Calculated properties

According to PBEsol, ZrHfTeSe (No. 6) (m/n superlattice, m = 2, n = 2) has a D(E) averaged from about 0.4 eV below to about 0.4 eV above E_F of 0.396 states/eV per atom.

According to mBEEF, Cr3N (No. 182) has a D(E) averaged from about 0.4 eV below to about 0.4 eV above E_F of 0.951 states/eV per atom.

At the PBEsol level, Ag2Y2SiGe (No. 164) (m/n superlattice, m = 2, n = 2) (remark: doubtful: the k-mesh, or the interpolation on it, may be too coarse) shows a D(E) averaged from about 0.4 eV below to about 0.4 eV above E_F of 0.374 states/eV per atom.

According to r²SCAN, Ca2Cu3Ga (R-3m) has a D(E) averaged from about 0.4 eV below to about 0.4 eV above E_F of 0.470 states/eV per atom.

At the TM level, Nb3In (Pm-3n) (remark: doubtful: the average over energy may be far from the value at the Fermi level itself, and can even change the other way) shows a D(E) averaged from about 0.4 eV below to about 0.4 eV above E_F of 1.321 states/eV per atom.

According to LDA, Zr4Ni (I4/m) has a D(E) averaged from about 0.4 eV below to about 0.4 eV above E_F of 1.313 states/eV per atom.

According to HSE06, NiZrGe (No. 62) has a D(E) averaged from about 0.4 eV below to about 0.4 eV above E_F of 0.224 states/eV per atom.

According to PBEsol, NbMo2Al (P4/mmm) has a D(E) averaged from about 0.4 eV below to about 0.4 eV above E_F of 0.927 states/eV per atom, a G_VRH of 73.00 GPa, a Young's modulus (Voigt–Reuss–Hill average) of 196.1 GPa, a stiffness matrix element C11 of 318.2 GPa, a stiffness matrix element C12 of 130.4 GPa and a stiffness matrix element C13 of 181.5 GPa.

According to SCAN, alpha-diplatinum silicide has a D(E) averaged from about 0.4 eV below to about 0.4 eV above E_F of 0.257 states/eV per atom.

At the TPSS level, Ni3RuFeCa (No. 191) (m/n superlattice, m = 1, n = 1) shows a D(E) averaged from about 0.4 eV below to about 0.4 eV above E_F of 1.131 states/eV per atom, a spin polarization P close to the Fermi level of -36.58 % and a largest local magnetic moment (spin contribution) of 2.806 μ_B.

According to LDA, InTlSb4 (No. 191) (m/n superlattice, m = 1, n = 1) has a D(E) averaged from about 0.4 eV below to about 0.4 eV above E_F of 0.474 states/eV per atom.

At the HSE06 level, YLiMg2 (No. 123) (m/n superlattice, m = 4, n = 4) shows a D(E) averaged from about 0.4 eV below to about 0.4 eV above E_F of 0.578 states/eV per atom.

According to GFN1-xTB (tight binding), MoZrSe4 (No. 8) has a D(E) averaged from about 0.4 eV below to about 0.4 eV above E_F of 0.759 states/eV per atom.

At the OFR2 level, NiRhMo2 (No. 59) shows a D(E) averaged from about 0.4 eV below to about 0.4 eV above E_F of 0.732 states/eV per atom.

At the mBEEF level, GaIn3PtPd (No. 67) (m/n superlattice, m = 1, n = 1) (remark: doubtful) shows a D(E) averaged from about 0.4 eV below to about 0.4 eV above E_F of 0.340 states/eV per atom.

According to r²SCAN, Fe2VSi (No. 216) (remark: doubtful) has a D(E) averaged from about 0.4 eV below to about 0.4 eV above E_F of 0.545 states/eV per atom, a spin polarization P close to the Fermi level of -38.44 % and a largest local magnetic moment (spin contribution) of 2.778 μ_B.